Relaxed structures from a DFT study of Be on Ga's site next to interstitial Li in Ga2O3 (C2/m); at a 4-fold site of Ga

They can include metastable forms, forms that only their symmetry keeps from distorting, and reference structures, such as a clean host or a free molecule. Many lattices were held, and may come from another functional. Learned potentials proposed many of the starting structures, and made any amorphous part.

A supercell with the defect (1 Be, 31 Ga, 1 Li and 48 O atoms), relaxed in r2SCAN:
81
Lattice="-7.5171 -1.5199 5.6388 -6.1283 7.5996 -0.0022 -4.7395 -7.5996 -5.6432" pbc="T T T"
O -8.84 -3.049 -5.301
Ga -6.94 -6.084 -4.617
Ga -6.961 -3.038 -4.615
O -5.03 -6.03 -4.27
O -11.155 -1.492 -4.272
Ga -10.161 -3.02 -3.975
Ga -10.161 0.041 -3.958
O -7.308 -7.6 -3.457
O -7.321 -4.567 -3.465
O -7.347 -1.516 -3.445
O -3.821 -1.525 -2.311
O -9.693 -6.048 -2.186
O -9.674 -3.033 -2.213
O -9.692 -0.018 -2.182
O -9.716 3.059 -2.219
Ga -6.818 -4.589 -1.712
Ga -12.962 -3.039 -1.656
Ga -6.845 -1.505 -1.689
Ga -12.968 -0.006 -1.68
Ga -6.859 1.524 -1.664
O -11.972 -4.557 -1.37
O -5.884 -3.046 -1.358
O -11.978 -1.519 -1.368
O -5.866 0.015 -1.357
O -11.952 1.501 -1.394
O -5.828 3.023 -1.38
Ga -3.965 -3.041 -1.056
Ga -3.958 -0.006 -1.053
Ga -10.051 1.511 -1.058
Ga -10.045 -7.574 -1.039
Ga -10.067 -4.512 -0.991
Ga -10.078 -1.56 -0.986
O -8.102 -4.61 -0.364
O -14.319 -3.041 -0.374
O -14.291 0.005 -0.353
O -2.041 -0.024 -0.395
O -8.176 4.588 -0.399
O -8.119 -1.475 -0.349
O -8.179 1.528 -0.348
O -10.11 -3.044 0.344
O -16.359 -1.497 0.349
O -4.092 -1.518 0.327
O -10.219 3.032 0.339
O -10.226 -6.047 0.373
O -10.231 -0.029 0.377
O -4.099 1.509 0.352
Ga -8.168 -3.047 0.846
Ga -14.479 -1.513 1.03
Ga -8.336 3.042 1.039
Ga -8.318 6.079 1.027
Ga -8.345 -0.01 1.065
Ga -14.465 1.524 1.056
O -12.596 -4.433 1.42
O -6.353 -3.061 1.383
O -12.598 -1.655 1.423
O -6.426 0.001 1.406
O -12.551 1.457 1.388
O -6.427 3.055 1.364
Ga -11.598 -5.968 1.647
Ga -5.397 -1.51 1.667
Ga -11.6 -0.125 1.655
Ga -5.427 1.535 1.681
Ga -11.534 2.972 1.66
Be -12.178 -3.045 1.973
O -8.669 -4.5 2.21
Li -9.936 -3.049 2.239
O -8.676 -1.589 2.214
O -14.845 0.009 2.203
O -8.702 1.516 2.201
O -8.69 4.564 2.194
O -11.085 -0.032 3.423
O -11.073 3.019 3.432
O -11.067 6.095 3.438
Ga -8.168 -1.51 3.989
Ga -8.219 1.529 3.968
Ga -14.299 3.034 3.988
O -7.211 0.018 4.265
O -13.322 4.56 4.277
Ga -11.436 1.498 4.583
Ga -11.427 4.559 4.583
O -9.552 1.508 5.275

A supercell with the defect (1 Be, 31 Ga, 1 Li and 48 O atoms), relaxed in HSE06:
81
Lattice="-7.5171 -1.5199 5.6388 -6.1283 7.5996 -0.0022 -4.7395 -7.5996 -5.6432" pbc="T T T"
O -8.836 -3.049 -5.291
Ga -6.937 -6.082 -4.611
Ga -6.958 -3.038 -4.613
O -5.024 -6.029 -4.272
O -11.15 -1.493 -4.278
Ga -10.169 -3.021 -3.98
Ga -10.168 0.04 -3.961
O -7.283 -7.6 -3.454
O -7.296 -4.567 -3.46
O -7.315 -1.516 -3.44
O -3.827 -1.523 -2.308
O -9.717 -6.049 -2.188
O -9.697 -3.033 -2.22
O -9.715 -0.017 -2.185
O -9.738 3.06 -2.219
Ga -6.807 -4.587 -1.708
Ga -12.958 -3.041 -1.652
Ga -6.837 -1.504 -1.683
Ga -12.962 -0.006 -1.676
Ga -6.852 1.526 -1.661
O -11.98 -4.56 -1.367
O -5.883 -3.044 -1.355
O -11.985 -1.52 -1.365
O -5.868 0.016 -1.354
O -11.955 1.501 -1.39
O -5.835 3.027 -1.378
Ga -3.964 -3.04 -1.056
Ga -3.96 -0.003 -1.052
Ga -10.052 1.51 -1.062
Ga -10.048 -7.576 -1.042
Ga -10.071 -4.511 -0.995
Ga -10.082 -1.563 -0.989
O -8.098 -4.609 -0.372
O -14.323 -3.042 -0.383
O -8.115 -1.477 -0.355
O -14.294 0.003 -0.364
O -2.044 -0.023 -0.402
O -8.181 1.528 -0.359
O -8.179 4.59 -0.407
O -10.096 -3.044 0.334
O -4.091 -1.517 0.338
O -10.216 3.03 0.35
O -10.223 -6.045 0.38
O -16.355 -1.497 0.361
O -10.229 -0.035 0.385
O -4.097 1.51 0.363
Ga -8.167 -3.049 0.84
Ga -14.477 -1.512 1.032
Ga -8.333 3.038 1.043
Ga -8.316 6.078 1.03
Ga -8.344 -0.014 1.067
Ga -14.462 1.525 1.057
O -12.593 -4.436 1.419
O -6.352 -3.062 1.377
O -12.595 -1.651 1.422
O -6.422 0 1.402
O -12.546 1.459 1.383
O -6.423 3.053 1.358
Ga -11.599 -5.967 1.646
Ga -5.405 -1.512 1.665
Ga -11.603 -0.123 1.654
Ga -5.434 1.534 1.68
Ga -11.539 2.974 1.657
Be -12.193 -3.044 1.982
O -8.661 -4.499 2.211
Li -9.942 -3.042 2.234
O -8.664 -1.59 2.217
O -14.821 0.011 2.205
O -8.679 1.512 2.203
O -8.666 4.562 2.197
O -11.109 -0.031 3.424
O -11.096 3.018 3.429
O -11.091 6.093 3.435
Ga -8.167 -1.513 3.991
Ga -8.215 1.525 3.973
Ga -14.299 3.037 3.987
O -7.218 0.014 4.269
O -13.327 4.56 4.28
Ga -11.44 1.5 4.582
Ga -11.429 4.558 4.581
O -9.555 1.508 5.267

A supercell with the defect (1 Be, 31 Ga, 1 Li and 48 O atoms), relaxed in PBEsol:
81
Lattice="-7.5171 -1.5199 5.6388 -6.1283 7.5996 -0.0022 -4.7395 -7.5996 -5.6432" pbc="T T T"
O -8.839 -3.049 -5.301
Ga -6.939 -6.086 -4.613
Ga -6.959 -3.042 -4.615
O -5.028 -6.033 -4.268
O -11.152 -1.493 -4.27
Ga -10.16 -3.02 -3.972
Ga -10.161 0.039 -3.956
O -7.315 -7.602 -3.457
O -7.329 -4.569 -3.464
O -7.341 -1.517 -3.448
O -3.828 -1.525 -2.306
O -9.688 -6.046 -2.185
O -9.666 -3.032 -2.212
O -9.685 -0.019 -2.182
O -9.712 3.059 -2.218
Ga -6.817 -4.59 -1.714
Ga -12.963 -3.039 -1.661
Ga -6.842 -1.505 -1.691
Ga -12.968 -0.007 -1.681
Ga -6.859 1.525 -1.666
O -11.975 -4.557 -1.374
O -5.887 -3.048 -1.355
O -11.981 -1.52 -1.371
O -5.869 0.016 -1.356
O -11.955 1.5 -1.395
O -5.83 3.023 -1.38
Ga -3.968 -3.042 -1.056
Ga -3.96 -0.005 -1.054
Ga -10.053 1.51 -1.061
Ga -10.046 -7.573 -1.042
Ga -10.07 -4.51 -0.992
Ga -10.08 -1.561 -0.987
O -8.101 -4.61 -0.364
O -14.318 -3.041 -0.376
O -14.291 0.007 -0.354
O -2.041 -0.025 -0.393
O -8.176 4.588 -0.399
O -8.116 -1.474 -0.35
O -8.179 1.528 -0.348
O -10.114 -3.043 0.344
O -4.093 -1.518 0.329
O -10.22 3.03 0.338
O -10.227 -6.046 0.372
O -16.358 -1.498 0.35
O -10.232 -0.03 0.376
O -4.1 1.508 0.352
Ga -8.162 -3.047 0.842
Ga -14.477 -1.51 1.03
Ga -8.333 3.041 1.04
Ga -8.317 6.077 1.029
Ga -8.343 -0.01 1.068
Ga -14.463 1.526 1.06
O -12.595 -4.441 1.415
O -6.351 -3.061 1.388
O -12.596 -1.648 1.417
O -6.423 0.002 1.407
O -12.549 1.46 1.388
O -6.423 3.055 1.363
Ga -11.598 -5.972 1.649
Ga -5.398 -1.508 1.67
Ga -11.6 -0.122 1.656
Ga -5.427 1.536 1.684
Ga -11.533 2.974 1.661
Be -12.187 -3.045 1.975
O -8.673 -4.499 2.21
Li -9.938 -3.044 2.242
O -8.677 -1.587 2.214
O -14.853 0.01 2.203
O -8.708 1.517 2.2
O -8.697 4.562 2.192
O -11.08 -0.033 3.423
O -11.067 3.018 3.432
O -11.061 6.096 3.439
Ga -8.167 -1.51 3.99
Ga -8.219 1.528 3.967
Ga -14.298 3.035 3.987
O -7.213 0.019 4.266
O -13.323 4.56 4.28
Ga -11.438 1.497 4.58
Ga -11.426 4.559 4.581
O -9.552 1.506 5.275

A supercell with the defect (1 Be, 31 Ga, 1 Li and 48 O atoms), relaxed in RPBE:
81
Lattice="-7.5171 -1.5199 5.6388 -6.1283 7.5996 -0.0022 -4.7395 -7.5996 -5.6432" pbc="T T T"
O -8.852 -3.052 -5.312
Ga -6.95 -6.089 -4.61
Ga -6.967 -3.04 -4.61
O -5.039 -6.034 -4.256
O -11.159 -1.493 -4.252
Ga -10.148 -3.017 -3.957
Ga -10.152 0.041 -3.951
O -7.368 -7.602 -3.454
O -7.379 -4.569 -3.462
O -7.411 -1.519 -3.448
O -3.813 -1.528 -2.33
O -9.638 -6.04 -2.187
O -9.623 -3.033 -2.199
O -9.643 -0.019 -2.183
O -9.664 3.058 -2.229
Ga -6.837 -4.592 -1.718
Ga -12.971 -3.037 -1.668
Ga -6.851 -1.509 -1.706
Ga -12.978 -0.007 -1.687
Ga -6.868 1.522 -1.667
O -11.969 -4.554 -1.391
O -5.89 -3.053 -1.364
O -11.974 -1.518 -1.39
O -5.868 0.013 -1.369
O -11.953 1.502 -1.408
O -5.821 3.016 -1.391
Ga -3.965 -3.043 -1.072
Ga -3.956 -0.008 -1.069
Ga -10.048 1.511 -1.068
Ga -10.032 -7.57 -1.049
Ga -10.071 -4.508 -0.982
Ga -10.078 -1.56 -0.98
O -14.309 -3.041 -0.367
O -2.033 -0.027 -0.388
O -8.169 4.588 -0.392
O -8.102 -4.608 -0.348
O -8.112 -1.477 -0.34
O -14.279 0.007 -0.339
O -8.17 1.529 -0.334
O -16.37 -1.496 0.336
O -4.102 -1.519 0.31
O -4.11 1.506 0.337
O -10.231 3.031 0.321
O -10.235 -6.047 0.366
O -10.16 -3.04 0.377
O -10.241 -0.025 0.368
Ga -8.165 -3.044 0.852
Ga -14.483 -1.516 1.037
Ga -8.341 3.046 1.044
Ga -8.325 6.077 1.032
Ga -8.349 -0.005 1.076
Ga -14.473 1.523 1.075
O -12.596 -4.434 1.408
O -6.353 -3.06 1.408
O -12.596 -1.66 1.41
O -6.428 0.007 1.42
O -12.555 1.455 1.401
O -6.429 3.062 1.379
Ga -11.599 -5.97 1.649
Ga -5.388 -1.505 1.67
Ga -11.598 -0.129 1.656
Ga -5.418 1.542 1.689
Ga -11.525 2.969 1.663
Be -12.128 -3.048 1.926
O -8.698 -4.501 2.222
O -8.699 -1.581 2.224
O -14.898 0.005 2.209
O -8.757 1.521 2.205
O -8.749 4.565 2.195
Li -9.915 -3.039 2.266
O -11.031 -0.037 3.412
O -11.019 3.016 3.427
O -11.011 6.098 3.432
Ga -8.162 -1.504 3.994
Ga -8.227 1.532 3.962
Ga -14.295 3.032 3.994
O -7.201 0.027 4.257
O -13.314 4.562 4.274
Ga -11.428 1.495 4.573
Ga -11.417 4.56 4.573
O -9.542 1.506 5.286
